DFT results

Q: What does r²SCAN give for an O atom (bonded to 3 In and 1 Ga; 2.61 Å from the defect) at interstitial H (charge +1; as a hydroxyl; nearest metals Zn at 2.4 Å, Zn at 2.5 Å, In at 2.6 Å, Ga at 2.6 Å and Ga at 2.8 Å) in amorphous In-Ga-Zn oxide (In:Ga:Zn = 4:1:1) (remark: such values missed their lab check; a learned potential made the glass)?
A: The ¹⁷O quadrupole coupling constant (C_Q) is -3.26 MHz and the EFG asymmetry parameter η is 0.08.

Q: What does r²SCAN give for an O atom (bonded to 1 In and 3 Zn; 3.30 Å from the defect) at an O vacancy with one H 2.9 Å away (charge -1; as H on metal; the missing O was bonded to 1 In and 3 Zn; the metals nearest to the vacant site are Zn at 1.5 Å, Zn at 1.6 Å, Zn at 1.9 Å, In at 2.7 Å and In at 2.9 Å) in amorphous ternary oxide containing indium and zinc in a mole ratio of 1 to 2 (remark: such values missed their lab check; a learned potential made the glass; metals trap two of the electrons, and in HSE06 such forms are almost never as stable as charge +1)?
A: The ¹⁷O quadrupole coupling constant (C_Q) is -1.90 MHz and the EFG asymmetry parameter η is 0.45.

Task: estimate the LAK on r2SCAN geometries result for an O atom (bonded to 4 In; 3.66 Å from the defect) at interstitial H (charge +1; as a hydroxyl; nearest metals In at 2.6 Å, Ga at 2.7 Å, In at 2.7 Å, In at 2.8 Å and In at 2.8 Å) in a-InGaZnO (In:Ga:Zn = 3:1:1) (remark: such values missed their lab check; a learned potential made the glass).
Answer: ¹⁷O quadrupole coupling constant (C_Q) 3.83 MHz

Q: What does r²SCAN give for an O atom (neighbours Zn at 1.99 Å (which has 4 O), In at 2.10 Å (6 O), In at 2.11 Å (6 O), In at 2.21 Å (4 O); 2.76 Å from the defect) at an O vacancy holding one H (charge -1; as H on metal; the missing O was bonded to 4 In; nearest metals In at 2.0 Å, In at 2.0 Å, In at 2.5 Å, In at 2.5 Å and Zn at 3.4 Å) in amorphous In-Ga-Zn oxide (In:Ga:Zn = 10:1:1) (remark: such values missed their lab check; a learned potential made the glass; it may ionize in a larger cell; metals trap two of the electrons, and in HSE06 such forms are almost never as stable as charge +1)?
A: The ¹⁷O quadrupole coupling constant (C_Q) is 1.67 MHz and the EFG asymmetry parameter η is 0.36.

Task: estimate the r2SCAN with semicore states result for an O atom (bonded to 1 In and 2 Ga at 1.81 to 2.22 Å) in amorphous ternary oxide containing indium and gallium in a mole ratio of 1 to 5 (melt-quench model no. 6, without defects) (remark: such values missed their lab check; a learned potential made the glass).
Answer: ¹⁷O quadrupole coupling constant (C_Q) 5.20 MHz

Q: What does r2SCAN with semicore states give for an O atom (bonded to 2 Ga and 1 Zn at 1.82 to 1.95 Å) in a-InGaZnO (In:Ga:Zn = 2:1:3) (melt-quench model no. 4, without defects) (remark: such values missed their lab check; a learned potential made the glass)?
A: The ¹⁷O quadrupole coupling constant (C_Q) is -5.15 MHz.

Q: What does r²SCAN give for an O atom (neighbours Ga at 1.85 Å (which has 5 O), Ga at 1.89 Å (5 O), Ga at 1.97 Å (4 O); 2.64 Å from the defect) at interstitial H (charge -1; as H on metal; nearest metals Ga at 1.6 Å, Ga at 2.5 Å, Ga at 3.0 Å, Ga at 3.2 Å and Ga at 3.3 Å) in Ga₂O₃ in the amorphous phase (remark: such values missed their lab check; a learned potential made the glass; usually not the lowest form at this charge; includes a lasting rearrangement of the glass)?
A: The ¹⁷O quadrupole coupling constant (C_Q) is 5.07 MHz and the EFG asymmetry parameter η is 0.03.

Q: What does r²SCAN give for an O atom (bonded to 2 In and 2 Ga; to 1 In and 2 Ga without the defect; 2.63 Å from the defect) at interstitial H (charge -1; as H on metal; nearest metals Ga at 1.6 Å, In at 2.3 Å, Zn at 2.7 Å, In at 2.8 Å and In at 3.3 Å) in a-InGaZnO (In:Ga:Zn = 3:2:1) (remark: such values missed their lab check; a learned potential made the glass; usually not the lowest form at this charge)?
A: The ¹⁷O quadrupole coupling constant (C_Q) is -3.47 MHz and the EFG asymmetry parameter η is 0.67.

Task: estimate the HSE06 on r2SCAN geometries result for an O atom (bonded to 3 In and 1 Zn; 3.00 Å from the defect) at an O vacancy (charge +2; the missing O was bonded to 2 In and 2 Zn; nearest metals Zn at 2.1 Å, Zn at 2.5 Å, In at 2.5 Å, Zn at 2.9 Å and In at 2.9 Å) in amorphous ternary oxide containing indium and zinc in a mole ratio of 1 to 3 (remark: such values missed their lab check; a learned potential made the glass; includes a lasting rearrangement of the glass).
Answer: ¹⁷O quadrupole coupling constant (C_Q) 2.72 MHz

Task: estimate the r2SCAN with semicore states result for an O atom (bonded to 2 In and 1 Zn at 1.86 to 2.09 Å) in amorphous ternary oxide containing indium and zinc in a mole ratio of 2 to 1 (melt-quench model no. 6, without defects) (remark: such values missed their lab check; a learned potential made the glass).
Answer: ¹⁷O quadrupole coupling constant (C_Q) 3.91 MHz

Task: estimate the LAK on r2SCAN geometries result for an O atom (neighbours In at 2.02 Å (which has 4 O), In at 2.10 Å (5 O), In at 2.12 Å (6 O); 3.16 Å from the defect) at an O vacancy (charge +2; the missing O was bonded to 2 In and 1 Ga; nearest metals Ga at 2.1 Å, In at 2.5 Å, In at 2.7 Å, In at 3.1 Å and In at 3.2 Å) in amorphous ternary oxide containing indium and gallium in a mole ratio of 3 to 1 (remark: such values missed their lab check; a learned potential made the glass).
Answer: ¹⁷O quadrupole coupling constant (C_Q) 3.13 MHz and EFG asymmetry parameter η 0.79

Q: What does LAK on r2SCAN geometries give for an O atom (bonded to 3 In and 1 Ga at 1.96 to 2.41 Å) in amorphous ternary oxide containing indium and gallium in a mole ratio of 2 to 1 (melt-quench model no. 7, without defects) (remark: such values missed their lab check; a learned potential made the glass)?
A: The ¹⁷O quadrupole coupling constant (C_Q) is 1.84 MHz.

Q: What does r²SCAN give for an O atom (bonded to 1 In, 1 Ga and 1 Zn; 3.12 Å from the defect) at an O vacancy holding one H (charge +1; as H on metal; the missing O was bonded to 1 In, 1 Ga and 2 Zn; nearest metals Ga at 1.8 Å, Zn at 2.0 Å, In at 2.5 Å, Zn at 2.6 Å and Ga at 3.2 Å) in amorphous In-Ga-Zn oxide (In:Ga:Zn = 1:1:4) (remark: such values missed their lab check; a learned potential made the glass)?
A: The ¹⁷O quadrupole coupling constant (C_Q) is 4.65 MHz and the EFG asymmetry parameter η is 0.51.

Task: estimate the r²SCAN result for an O atom (bonded to 3 Ga; 3.16 Å from the defect) at an O vacancy (charge 0; the missing O was bonded to 1 Ga and 2 Zn; nearest metals Ga at 1.5 Å, Zn at 1.6 Å, Zn at 1.7 Å, Zn at 3.5 Å and Zn at 3.6 Å) in amorphous Ga-Zn oxide (Ga:Zn = 1:1) (remark: such values missed their lab check; a learned potential made the glass).
Answer: ¹⁷O quadrupole coupling constant (C_Q) 5.88 MHz and EFG asymmetry parameter η 0.59

Task: estimate the LAK on r2SCAN geometries result for an O atom (bonded to 3 Ga and 1 Zn; to 2 Ga and 1 Zn without the defect; 3.60 Å from the defect) at interstitial H (charge -1; as a hydroxyl; nearest metals Ga at 2.2 Å, Ga at 2.2 Å, Zn at 2.4 Å, Ga at 2.9 Å and Ga at 3.1 Å) in amorphous ternary oxide containing gallium and zinc in a mole ratio of 2 to 1 (remark: such values missed their lab check; a learned potential made the glass; metals trap two of the electrons; the sign means little, as η is near 1).
Answer: ¹⁷O quadrupole coupling constant (C_Q) 1.93 MHz

Task: estimate the r²SCAN result for an O atom (bonded to 2 In and 1 Ga; 3.18 Å from the defect) at an O vacancy holding two H (charge 0; as two H on metals; the missing O was bonded to 2 In and 1 Ga; nearest metals Ga at 1.7 Å, In at 2.2 Å, In at 2.2 Å, In at 3.6 Å and Ga at 3.7 Å) in amorphous In-Ga oxide (In:Ga = 1:1) (remark: such values missed their lab check; a learned potential made the glass).
Answer: ¹⁷O quadrupole coupling constant (C_Q) 3.77 MHz and EFG asymmetry parameter η 0.66